{"compound": "indium gallium oxide (amorphous, 2 In per 1 Ga)", "system": "Ga atom (with a share of the trapped electrons; neighbours O at 1.83, 1.88 and 1.90 Å; nearest metal In at 2.95 Å; 2.68 Å from the defect) at an O vacancy holding one H (charge -1; as H on metal; the missing O was bonded to 4 In; nearest metals In at 2.1 Å, In at 2.2 Å, In at 2.3 Å, In at 2.4 Å and Ga at 2.7 Å)", "method": "r2SCAN ΔSCF", "remark": "not checked against measurements; a learned potential made the glass; it may ionize in a larger cell; metals trap two of the electrons, and in HSE06 such forms are almost never as stable as charge +1; without the cell's charged background, about 0.2 eV higher per unit of positive charge", "Ga 2p core-level binding energy shift relative to the Ga average in the defect-free film [eV]": -0.91}
{"compound": "amorphous 1:4:1 indium-gallium-zinc oxide", "system": "Ga atom (neighbours O at 1.80, 1.83, 1.88 and 1.96 Å; nearest metal Ga at 3.09 Å; 3.34 Å from the defect) at an O vacancy (charge +2; the missing O was bonded to 3 Ga; nearest metals Ga at 2.4 Å, Ga at 2.8 Å, Ga at 2.9 Å, Ga at 3.2 Å and Ga at 3.3 Å)", "method": "HSE06 ΔSCF on r2SCAN geometries", "remark": "not checked against measurements; a learned potential made the glass; includes a lasting rearrangement of the glass; without the cell's charged background, about 0.2 eV higher per unit of positive charge", "Ga 2p core-level binding energy shift relative to the Ga average in the defect-free film [eV]": 0.29}
{"compound": "indium gallium oxide (amorphous, 1 In per 5 Ga)", "system": "Ga atom (with a share of the trapped electrons; neighbours O at 1.91, 1.94 and 1.95 Å; nearest metal Ga at 2.43 Å; 1.55 Å from the defect) at an O vacancy with one H 2.9 Å away (charge -1; as H on metal; the missing O was bonded to 4 Ga; the metals nearest to the vacant site are Ga at 1.4 Å, Ga at 1.5 Å, Ga at 2.4 Å, Ga at 3.5 Å and Ga at 3.8 Å)", "method": "HSE06 ΔSCF on r2SCAN geometries", "remark": "not checked against measurements; a learned potential made the glass; metals trap two of the electrons, and in HSE06 such forms are almost never as stable as charge +1; without the cell's charged background, about 0.2 eV higher per unit of positive charge", "Ga 2p core-level binding energy shift relative to the Ga average in the defect-free film [eV]": -0.35}
{"compound": "gallium zinc oxide (amorphous, 2 Ga per 1 Zn)", "system": "Ga atom (with a share of the trapped electrons; neighbours O at 1.85, 1.89 and 1.91 Å; nearest metal Ga at 2.44 Å; 1.5 Å from the defect) at an O vacancy (charge 0; the missing O was bonded to 2 Ga and 1 Zn; nearest metals Ga at 1.2 Å, Ga at 1.5 Å, Zn at 2.7 Å, Ga at 3.5 Å and Zn at 3.6 Å)", "method": "r2SCAN ΔSCF", "remark": "not checked against measurements; a learned potential made the glass; includes a lasting rearrangement of the glass", "Ga 2p core-level binding energy shift relative to the Ga average in the defect-free film [eV]": -0.27}
{"compound": "amorphous 4:2:3 indium-gallium-zinc oxide", "system": "Ga atom (neighbours O at 1.82, 1.91 and 1.95 Å; H at 1.57 Å; nearest metal Zn at 2.97 Å; 1.57 Å from the defect) at an O vacancy with one H 2.7 Å away (charge -1; as H on metal; the missing O was bonded to 1 In, 1 Ga and 1 Zn; the metals nearest to the vacant site are Zn at 1.8 Å, In at 1.8 Å, In at 2.8 Å, In at 2.9 Å and Ga at 3.1 Å)", "method": "r2SCAN ΔSCF", "remark": "not checked against measurements; a learned potential made the glass; metals trap two of the electrons, and in HSE06 such forms are almost never as stable as charge +1; without the cell's charged background, about 0.2 eV higher per unit of positive charge", "Ga 2p core-level binding energy shift relative to the Ga average in the defect-free film [eV]": 0.07}
{"compound": "gallium zinc oxide (amorphous, 5 Ga per 1 Zn)", "system": "Ga atom (neighbours O at 1.91, 1.95, 1.97, 1.97, 1.99 and 2.32 Å; nearest metal Ga at 2.80 Å; 2.36 Å from the defect) at interstitial H (charge +1; as a hydroxyl; nearest metals Ga at 2.3 Å, Ga at 2.4 Å, Ga at 2.7 Å, Ga at 2.9 Å and Ga at 3.1 Å)", "method": "LAK ΔSCF on r2SCAN geometries", "remark": "not checked against measurements; a learned potential made the glass; without the cell's charged background, about 0.2 eV higher per unit of positive charge", "Ga 2p core-level binding energy shift relative to the Ga average in the defect-free film [eV]": 0.12}
{"compound": "beta-gallium oxide", "space_group": "C2/m", "system": "native Ga interstitial paired with substitutional Ca on the Ga site (Gaᵢ–Ca_Ga), charge +2, on the Ga site with 4 O at 1.84 to 1.87 Å and the Ga site with 6 O at 1.94 to 2.07 Å, atom: Ga with 4 O at 1.77 to 1.89 Å, part of the defect", "method": "r2SCAN ΔSCF", "remark": "such values missed their lab check, which had only other elements", "Ga 2p binding energy minus its site-averaged value in the defect-free lattice [eV]": 1.24, "initial-state Ga 2p binding-energy shift with respect to the Ga site average in the pristine crystal [eV]": 1.40, "final-state relaxation contribution to the Ga 2p BE shift from the perfect-lattice Ga site average [eV]": -0.16}
{"compound": "Si3N4 on the polar faces of GaN", "system": "Ga atom (bonded to 3 N at 1.97 to 2.07 Å and 1 Ga at 2.76 Å; 1.8 Å from the defect's centre; 4.1 Å into the GaN from the interface at the N face (000-1) of GaN) at an N vacancy (charge -1; 3.3 Å into the GaN from the interface at the N face (000-1) of GaN) in a stack", "method": "r2SCAN ΔSCF on HSE06 geometries", "remark": "atoms' shifts narrowly missed their lab check; one small model of the interface", "Ga 2p binding energy shift referenced to the average in the interior of defect-free GaN [eV]": -0.61}
{"compound": "amorphous 3:1:1 indium-gallium-zinc oxide", "system": "Ga atom (neighbours O at 1.82, 1.88 and 1.92 Å; H at 1.62 Å; nearest metal Ga at 3.09 Å; 1.62 Å from the defect) at an O vacancy holding two H (charge +2; as one H on metal and a hydroxyl; the missing O was bonded to 2 In and 1 Ga; nearest metals Ga at 1.7 Å, In at 2.3 Å, In at 2.9 Å, In at 3.3 Å and Zn at 3.4 Å)", "method": "r2SCAN ΔSCF", "remark": "not checked against measurements; a learned potential made the glass; includes a lasting rearrangement of the glass; without the cell's charged background, about 0.2 eV higher per unit of positive charge", "Ga 2p core-level binding energy shift relative to the Ga average in the defect-free film [eV]": 0.67}
{"compound": "gallium phosphide", "system": "substitutional Te on the P site paired with substitutional N on the P site (Te_P–N_P), charge +1, atom: Ga with 1 N at 2.01 Å, 2 P at 2.38 Å and 1 Te at 2.67 Å, 2.0 Å from the defect", "method": "PBEsol ΔSCF on r2SCAN geometries", "remark": "such values missed their lab check, which had only other elements; one k-point can split like atoms by about 0.3 eV", "Ga 2p core-level shift relative to the perfect crystal [eV]": 0.70}
{"compound": "epitaxial Al₀.₂₅Ga₀.₇₅N on GaN(0001) with no misfit strain relaxation", "system": "Ga atom (bonded to 1 H at 1.83 Å and 4 N at 1.97 to 2.03 Å; bonded to the added H; 6.1 Å into the GaN from the interface at the Ga face (0001) of GaN) at interstitial H (charge -1; 5.5 Å into the GaN from the interface at the Ga face (0001) of GaN) in a stack", "method": "HSE06 ΔSCF", "remark": "atoms' shifts narrowly missed their lab check; one small model of the interface; the alloy is an ordered stand-in", "Ga 2p binding energy shift referenced to the average in the interior of defect-free GaN [eV]": -0.70}
{"compound": "amorphous In-Ga-Zn oxide (In:Ga:Zn = 2:3:1)", "system": "Ga atom (neighbours O at 1.82, 1.82, 1.82 and 1.91 Å; nearest metal Zn at 3.04 Å; 2.25 Å from the defect) at an O vacancy (charge +2; the missing O was bonded to 2 In, 1 Ga and 1 Zn; nearest metals In at 2.1 Å, Ga at 2.2 Å, In at 2.3 Å, Zn at 2.6 Å and In at 3.2 Å)", "method": "HSE06 ΔSCF on r2SCAN geometries", "remark": "not checked against measurements; a learned potential made the glass; without the cell's charged background, about 0.2 eV higher per unit of positive charge", "Ga 2p core-level binding energy shift relative to the Ga average in the defect-free film [eV]": 0.12}
{"compound": "amorphous 3:2:1 indium-gallium-zinc oxide", "system": "Ga atom (with a share of the trapped electrons; neighbours O at 1.88, 1.89 and 1.98 Å; nearest metal Ga at 2.54 Å; 4.27 Å from the defect) at an O vacancy holding one H (charge -1; as H on metal; the missing O was bonded to 2 In and 2 Ga; nearest metals Ga at 1.7 Å, Ga at 1.9 Å, In at 2.9 Å, In at 3.4 Å and In at 3.4 Å)", "method": "r2SCAN ΔSCF", "remark": "not checked against measurements; a learned potential made the glass; it may ionize in a larger cell; metals trap two of the electrons, and in HSE06 such forms are almost never as stable as charge +1; includes a lasting rearrangement of the glass; without the cell's charged background, about 0.2 eV higher per unit of positive charge", "Ga 2p core-level binding energy shift relative to the Ga average in the defect-free film [eV]": -0.57}
{"compound": "wurtzite GaN", "space_group": "P63mc", "system": "Li on Ga's site next to P on N's site, charge -2, atom: Ga with 3 N at 1.96 Å and 1 P at 2.19 Å, 2.2 Å from the defect", "method": "PBEsol ΔSCF on r2SCAN geometries", "remark": "such values missed their lab check, which had only other elements", "Ga 2p core-level shift relative to the perfect crystal [eV]": -0.99}
{"compound": "amorphous Al₂O₃ on an amorphous InGa₃Zn₂O₈ substrate", "system": "Ga atom (bonded to 3 O at 1.86 to 1.98 Å and 1 Zn at 2.39 Å; 1.4 Å from the defect's centre; 0.6 Å into the amorphous InGa3Zn2O8 from the interface) at an O vacancy (charge 0; 0.2 Å into the amorphous InGa3Zn2O8 from the interface) in a stack", "method": "HSE06 ΔSCF", "remark": "atoms' shifts narrowly missed their lab check; one small model of the interface", "Ga 2p BE shift vs. the same atom without the defect [eV]": -0.89}
{"compound": "SiO₂-on-GaN heterostructure with (1-100) substrate orientation", "system": "Ga atom (bonded to 1 H at 1.54 Å and 3 N at 1.96 to 2.01 Å; bonded to the added H; 0.7 Å into the GaN from the interface) at an N vacancy with added 2 H (charge +1; 0.3 Å into the amorphous SiO2 from the interface) in a stack", "method": "HSE06 ΔSCF", "remark": "atoms' shifts narrowly missed their lab check; one small model of the interface; atoms move off their sites; a lower structure may be missing", "Ga 2p binding energy shift referenced to the average in the interior of defect-free GaN [eV]": 0.25}
{"compound": "gallium zinc oxide (amorphous, 1 Ga per 2 Zn)", "system": "Ga atom (neighbours O at 1.75, 1.78 and 1.80 Å; nearest metal Zn at 3.12 Å; 2.46 Å from the defect) at an O vacancy (charge +2; the missing O was bonded to 1 Ga and 2 Zn; nearest metals Zn at 2.1 Å, Zn at 2.1 Å, Ga at 2.5 Å, Zn at 2.9 Å and Zn at 3.3 Å)", "method": "r2SCAN ΔSCF", "remark": "not checked against measurements; a learned potential made the glass; includes a lasting rearrangement of the glass; without the cell's charged background, about 0.2 eV higher per unit of positive charge", "Ga 2p core-level binding energy shift relative to the Ga average in the defect-free film [eV]": 0.95}
{"compound": "gallium zinc oxide (amorphous, 1 Ga per 5 Zn)", "system": "Ga atom (with a share of the trapped electrons; neighbours O at 1.86, 1.87 and 1.88 Å; nearest metal Ga at 2.51 Å; 1.58 Å from the defect) at an O vacancy (charge 0; the missing O was bonded to 2 Ga and 1 Zn; nearest metals Ga at 1.6 Å, Ga at 1.8 Å, Zn at 2.5 Å, Zn at 3.0 Å and Zn at 3.4 Å)", "method": "HSE06 ΔSCF on r2SCAN geometries", "remark": "not checked against measurements; a learned potential made the glass", "Ga 2p core-level binding energy shift relative to the Ga average in the defect-free film [eV]": -0.52}
{"compound": "zinc oxide", "system": "substitutional Ga on the Zn site paired with substitutional Ag on the Zn site (Ga_Zn–Ag_Zn), charge 0, atom: Ga with 4 O at 1.82 to 1.88 Å, part of the defect", "method": "PBEsol ΔSCF on r2SCAN geometries", "remark": "such values missed their lab check, which had only other elements", "Ga 2p XPS chemical shift vs. Ga on the Zn site (q = +1) [eV]": -0.52}
{"compound": "amorphous Al₂O₃ on an amorphous InGaZnO₄ substrate", "system": "Ga atom (bonded to 3 O at 1.80 to 1.82 Å and 1 S at 2.25 Å; bonded to the added S; 1.0 Å into the amorphous InGaZnO4 from the interface) at an O vacancy with added S (charge 0; 1.6 Å into the amorphous InGaZnO4 from the interface) in a stack", "method": "PBEsol ΔSCF on HSE06 geometries", "remark": "atoms' shifts narrowly missed their lab check; one small model of the interface", "Ga 2p BE shift vs. the same atom without the defect [eV]": 0.39, "Ga 2p core-level shift in the initial-state approximation, with respect to the same atom in the absence of the defect [eV]": 0.67, "core-hole screening contribution to the Ga 2p shift with respect to the same atom in the absence of the defect [eV]": -0.28}
{"compound": "Al₀.₂₅Ga₀.₇₅N capped with Si₃N₄ on its polar surfaces", "system": "Ga atom (bonded to 4 N at 1.93 to 1.95 Å; 3.0 Å from the defect's centre; 3.3 Å into the Al0.25Ga0.75N from the interface at the metal face (0001) of Al0.25Ga0.75N) at interstitial H (charge +1; 1.4 Å into the Al0.25Ga0.75N from the interface at the metal face (0001) of Al0.25Ga0.75N) in a stack", "method": "PBEsol ΔSCF on HSE06 geometries", "remark": "atoms' shifts narrowly missed their lab check; one small model of the interface", "Ga 2p binding energy shift referenced to the average in the interior of defect-free Al₀.₂₅Ga₀.₇₅N [eV]": 0.23, "initial-state Ga 2p CLS vs. the mean line of the defect-free Al₀.₂₅Ga₀.₇₅N interior [eV]": 0.22, "screening part of ΔBE(Ga 2p) vs. avg. BE inside defect-free Al₀.₂₅Ga₀.₇₅N [eV]": 0.01}
{"compound": "amorphous 2:1:1 indium-gallium-zinc oxide", "system": "Ga atom (with a share of the trapped electrons; neighbours O at 1.86, 1.88 and 2.03 Å; nearest metal Ga at 2.48 Å; 1.64 Å from the defect) at an O vacancy holding one H (charge -1; as H on metal; the missing O was bonded to 1 In, 2 Ga and 1 Zn; nearest metals Ga at 1.6 Å, Ga at 1.6 Å, Zn at 2.1 Å, In at 2.1 Å and In at 3.7 Å)", "method": "HSE06 ΔSCF on r2SCAN geometries", "remark": "not checked against measurements; a learned potential made the glass; it may ionize in a larger cell; metals trap two of the electrons, and in HSE06 such forms are almost never as stable as charge +1; without the cell's charged background, about 0.2 eV higher per unit of positive charge", "Ga 2p core-level binding energy shift relative to the Ga average in the defect-free film [eV]": -0.36}
{"compound": "rutile germanium dioxide", "system": "substitutional Ga on the Ge site paired with substitutional F on the O site (Ga_Ge–F_O), charge 0, atom: Ga with 5 O at 1.87 to 1.94 Å and 1 F at 2.07 Å, part of the defect", "method": "PBEsol ΔSCF on r2SCAN geometries", "remark": "such values missed their lab check, which had only other elements", "Ga 2p XPS chemical shift vs. Ga on the Ge site (q = -1) [eV]": 0.72}
{"compound": "amorphous 1:3:6 indium-gallium-zinc oxide", "system": "Ga atom (neighbours O at 1.79, 1.84, 1.84 and 1.89 Å; nearest metal Ga at 3.00 Å; 3.64 Å from the defect) at an O vacancy (charge +2; the missing O was bonded to 1 Ga and 3 Zn; nearest metals Zn at 1.7 Å, Ga at 2.3 Å, Ga at 2.6 Å, Zn at 2.8 Å and Zn at 2.8 Å)", "method": "r2SCAN ΔSCF", "remark": "not checked against measurements; a learned potential made the glass; includes a lasting rearrangement of the glass; without the cell's charged background, about 0.2 eV higher per unit of positive charge", "Ga 2p core-level binding energy shift relative to the Ga average in the defect-free film [eV]": -0.18}
{"compound": "α-alumina", "space_group": "R-3c", "system": "substitutional La on the Al site paired with substitutional Ga on the Al site (La_Al–Ga_Al), charge 0, atom: Ga with 6 O at 1.88 to 2.07 Å, part of the defect", "method": "r2SCAN ΔSCF", "remark": "such values missed their lab check, which had only other elements", "Ga 2p XPS chemical shift vs. Ga on the Al site (q = 0) [eV]": -0.12, "initial-state Ga 2p binding-energy shift with respect to the Ga_Al defect with charge 0 [eV]": -0.11, "core-hole screening contribution to the Ga 2p binding-energy shift with respect to substitutional Ga_Al with charge 0 [eV]": -0.01}
{"compound": "Al₂O₃ film on the Ga-terminated GaAs(001) substrate", "system": "Ga atom (bonded to 1 O at 1.86 Å, 1 Cl at 2.22 Å and 2 As at 2.41 to 2.42 Å; bonded to the added Cl; 0.8 Å into the GaAs from the interface) at a Ga dangling bond (backed by two As and one O) with added Cl (charge 0; 0.2 Å into the GaAs from the interface) in a stack", "method": "HSE06 ΔSCF", "remark": "atoms' shifts narrowly missed their lab check; one small model of the interface", "Ga 2p BE shift vs. the same atom without the defect [eV]": 0.48}
{"compound": "amorphous Ga-Zn oxide (Ga:Zn = 1:1)", "system": "Ga atom (with a share of the trapped electrons; neighbours O at 1.87, 1.90 and 1.93 Å; nearest metal Ga at 2.71 Å; 1.58 Å from the defect) at an O vacancy (charge 0; the missing O was bonded to 2 Ga and 1 Zn; nearest metals Ga at 1.2 Å, Ga at 1.6 Å, Zn at 2.1 Å, Zn at 2.8 Å and Ga at 3.2 Å)", "method": "LAK ΔSCF on r2SCAN geometries", "remark": "not checked against measurements; a learned potential made the glass", "Ga 2p core-level binding energy shift relative to the Ga average in the defect-free film [eV]": -0.17}
{"compound": "amorphous Al2O3 on amorphous In3GaZn2O8", "system": "Ga atom (bonded to 3 O at 1.89 to 1.92 Å and 1 In at 2.71 Å; 1.8 Å from the defect's centre; 1.2 Å into the amorphous In3GaZn2O8 from the interface) at an O vacancy (charge 0; 1.1 Å into the amorphous In3GaZn2O8 from the interface) in a stack", "method": "r2SCAN ΔSCF on HSE06 geometries", "remark": "atoms' shifts narrowly missed their lab check; one small model of the interface; includes a wider rearrangement of the stack; atoms move off their sites", "core-level shift (CLS) of Ga 2p from its mean binding energy inside the pristine (defect-free) amorphous In₃GaZn₂O₈ [eV]": -0.31}
{"compound": "amorphous In-Ga-Zn oxide (In:Ga:Zn = 1:1:2)", "system": "Ga atom (neighbours O at 1.82, 1.85 and 1.86 Å; H at 1.65 Å; nearest metal Ga at 3.01 Å; 1.65 Å from the defect) at an O vacancy holding one H (charge +1; as H on metal; the missing O was bonded to 1 Ga and 2 Zn; nearest metals Ga at 1.9 Å, Zn at 1.9 Å, Zn at 2.5 Å, Ga at 3.3 Å and Zn at 3.4 Å)", "method": "HSE06 ΔSCF on r2SCAN geometries", "remark": "not checked against measurements; a learned potential made the glass; without the cell's charged background, about 0.2 eV higher per unit of positive charge", "Ga 2p core-level binding energy shift relative to the Ga average in the defect-free film [eV]": 0.38}